Simulation summary

Q: What does r2SCAN give for CaCrO4 (calcium chromate(VI)) (space group I41/amd)?
A: The Cr 3d orbital occupancy per atom is 3.9, the occupied Cr 3d band centre relative to the VBM is -3.64 eV, the O 2p orbital occupancy per atom is 4.8 and the occupied O 2p band centre relative to the VBM is -2.01 eV.

Q: What does r2SCAN give for Au2Ni7 (space group P-31m)?
A: The Ni 3d orbital occupancy per atom is 8.8, the mean energy of the filled nickel 3d states measured from the Fermi level is -2.06 eV, the Au 5d orbital occupancy per atom is 9.7 and the mean energy of the filled gold 5d states measured from the Fermi level is -5.33 eV.

Q: What does r2SCAN+U give for ZnMoF6 (space group P-31c)?
A: The Zn 3d orbital occupancy per atom is 10, the occupied Zn 3d band centre relative to the VBM is -4.34 eV, the Mo 4d orbital occupancy per atom is 3.4, the occupied Mo 4d band centre relative to the VBM is -3.74 eV, the F 2p orbital occupancy per atom is 5.6 and the occupied F 2p band centre relative to the VBM is -4.32 eV.

Q: What does r2SCAN give for TaIr3Ba4O12 (space group R-3m)?
A: The Ba 5p orbital occupancy per atom is 5.9, the occupied Ba 5p band centre relative to the VBM is -12.30 eV, the Ir 5d orbital occupancy per atom is 6.8, the occupied Ir 5d band centre relative to the VBM is -3.76 eV, the Ta 5d orbital occupancy per atom is 2.4 and the occupied Ta 5d band centre relative to the VBM is -5.33 eV.

Task: estimate the r2SCAN result for Sc2MnFeGe2C (space group Cm).
Answer: Ge 4s orbital occupancy per atom 1.4, mean energy of the filled germanium 4s states measured from the Fermi level -9.26 eV, Ge 4p orbital occupancy per atom 3.2, mean energy of the filled germanium 4p states measured from the Fermi level -3.34 eV, C 2p orbital occupancy per atom 3.5 and mean energy of the filled carbon 2p states measured from the Fermi level -3.62 eV

Task: estimate the r2SCAN+rVV10 result for BiBa2Se4 (space group Pbam).
Answer: Ba 5p orbital occupancy per atom 6.0, mean energy of the filled barium 5p states measured from the Fermi level -12.13 eV, Bi 6s orbital occupancy per atom 1.9, mean energy of the filled bismuth 6s states measured from the Fermi level -10.31 eV, Bi 6p orbital occupancy per atom 2.3 and Se 4p orbital occupancy per atom 5.0

Task: estimate the r2SCAN+rVV10 result for BiAu2Sr2 (space group Immm).
Answer: Au 5d orbital occupancy per atom 9.8, mean energy of the filled gold 5d states measured from the Fermi level -4.87 eV, Bi 6s orbital occupancy per atom 1.9, mean energy of the filled bismuth 6s states measured from the Fermi level -11.25 eV, Bi 6p orbital occupancy per atom 4.3 and mean energy of the filled bismuth 6p states measured from the Fermi level -2.65 eV

Task: estimate the r2SCAN result for Ir3YBa4O12 (space group C2/m).
Answer: O 2p orbital occupancy per atom 5.0 and occupied O 2p band centre relative to the VBM -3.75 eV

Task: estimate the r2SCAN+rVV10 result for Ag2TlNaTe2 (space group P-3m1).
Answer: Tl 6s orbital occupancy per atom 2.0, occupied Tl 6s band centre relative to the VBM -5.04 eV, Tl 6p orbital occupancy per atom 1.2, Ag 4d orbital occupancy per atom 9.9, occupied Ag 4d band centre relative to the VBM -4.29 eV and Te 5s orbital occupancy per atom 1.8

Task: estimate the r2SCAN result for CuPdScY (space group Amm2).
Answer: Y 4d orbital occupancy per atom 2.2, mean energy of the filled yttrium 4d states measured from the Fermi level -2.19 eV, Sc 3d orbital occupancy per atom 1.7, mean energy of the filled scandium 3d states measured from the Fermi level -1.81 eV, Pd 4d orbital occupancy per atom 9.3 and mean energy of the filled palladium 4d states measured from the Fermi level -3.65 eV

Q: What does r2SCAN give for Zn5Ti (space group Immm)?
A: The Ti 3d orbital occupancy per atom is 3.4, the mean energy of the filled titanium 3d states measured from the Fermi level is -1.22 eV, the Zn 3d orbital occupancy per atom is 10 and the mean energy of the filled zinc 3d states measured from the Fermi level is -7.46 eV.

Task: estimate the r2SCAN result for InZn2Au4Mg (space group R-3m).
Answer: In 5p orbital occupancy per atom 2.8 and mean energy of the filled indium 5p states measured from the Fermi level -4.08 eV

Task: estimate the r2SCAN result for Ag5Mg (space group C2/m).
Answer: Ag 4d orbital occupancy per atom 9.9 and mean energy of the filled silver 4d states measured from the Fermi level -4.95 eV

Task: estimate the r2SCAN result for Mo2TiS4 (space group C2/m).
Answer: Ti 3d orbital occupancy per atom 2.9, mean energy of the filled titanium 3d states measured from the Fermi level -2.39 eV, Mo 4d orbital occupancy per atom 5.2, mean energy of the filled molybdenum 4d states measured from the Fermi level -3.65 eV, S 3p orbital occupancy per atom 4.5 and mean energy of the filled sulfur 3p states measured from the Fermi level -4.97 eV

Task: estimate the r2SCAN result for Pd3CrTi4 (space group P4/mmm).
Answer: Ti 3d orbital occupancy per atom 2.8, mean energy of the filled titanium 3d states measured from the Fermi level -1.84 eV, Cr 3d orbital occupancy per atom 5.2, mean energy of the filled chromium 3d states measured from the Fermi level -1.78 eV, Pd 4d orbital occupancy per atom 9.2 and mean energy of the filled palladium 4d states measured from the Fermi level -3.86 eV

Task: estimate the r2SCAN result for TiTa(PO4)3 (space group R3c).
Answer: Ti 3d orbital occupancy per atom 1.9, occupied Ti 3d band centre relative to the VBM -3.89 eV, Ta 5d orbital occupancy per atom 2.3, occupied Ta 5d band centre relative to the VBM -4.80 eV, P 3p orbital occupancy per atom 1.0 and occupied P 3p band centre relative to the VBM -5.26 eV

Task: estimate the r2SCAN+rVV10 result for K3Ag3HgBr8 (space group R-3m).
Answer: K 3p orbital occupancy per atom 6.0, occupied K 3p band centre relative to the VBM -12.73 eV, Ag 4d orbital occupancy per atom 9.9, occupied Ag 4d band centre relative to the VBM -1.84 eV, Hg 5d orbital occupancy per atom 10 and occupied Hg 5d band centre relative to the VBM -5.97 eV

Task: estimate the r2SCAN result for GaRhPu (space group P-62m).
Answer: Ga 4s orbital occupancy per atom 1.0, mean energy of the filled gallium 4s states measured from the Fermi level -6.52 eV, Ga 4p orbital occupancy per atom 1.8 and mean energy of the filled gallium 4p states measured from the Fermi level -2.74 eV

Q: What does r2SCAN give for BiAu8Ca3 (space group P3m1)?
A: The Au 5d orbital occupancy per atom is 9.8, the mean energy of the filled gold 5d states measured from the Fermi level is -4.67 eV, the Bi 6s orbital occupancy per atom is 1.9, the mean energy of the filled bismuth 6s states measured from the Fermi level is -11.00 eV, the Bi 6p orbital occupancy per atom is 3.9 and the mean energy of the filled bismuth 6p states measured from the Fermi level is -2.76 eV.

Task: estimate the r2SCAN+rVV10 result for K2PtAs2 (space group Cmcm).
Answer: As 4p orbital occupancy per atom 3.8 and occupied As 4p band centre relative to the VBM -3.37 eV

Q: What does r2SCAN give for pyrochlore Pt2Y2O7?
A: The Y 4d orbital occupancy per atom is 1.1, the occupied Y 4d band centre relative to the VBM is -3.78 eV, the Pt 5d orbital occupancy per atom is 7.6, the occupied Pt 5d band centre relative to the VBM is -3.57 eV, the O 2p orbital occupancy per atom is 4.9 and the occupied O 2p band centre relative to the VBM is -3.55 eV.

Task: estimate the r2SCAN+rVV10 result for TlZn2KSb2 (space group P-3m1).
Answer: K 3p orbital occupancy per atom 6.0, occupied K 3p band centre relative to the VBM -14.67 eV, Zn 3d orbital occupancy per atom 10, occupied Zn 3d band centre relative to the VBM -7.39 eV, Tl 6s orbital occupancy per atom 2.0 and occupied Tl 6s band centre relative to the VBM -5.07 eV

Q: What does r2SCAN give for Al2CoMn (space group P4/mmm)?
A: The Mn 3d orbital occupancy per atom is 5.9, the mean energy of the filled manganese 3d states measured from the Fermi level is -2.67 eV, the Co 3d orbital occupancy per atom is 8.0, the mean energy of the filled cobalt 3d states measured from the Fermi level is -2.05 eV, the Al 3p orbital occupancy per atom is 2.4 and the mean energy of the filled aluminum 3p states measured from the Fermi level is -4.14 eV.

Q: What does r2SCAN give for cubic Laves phase Rh2Ho?
A: The Ho 5d orbital occupancy per atom is 2.0, the mean energy of the filled holmium 5d states measured from the Fermi level is -2.66 eV, the Rh 4d orbital occupancy per atom is 8.3 and the mean energy of the filled rhodium 4d states measured from the Fermi level is -2.65 eV.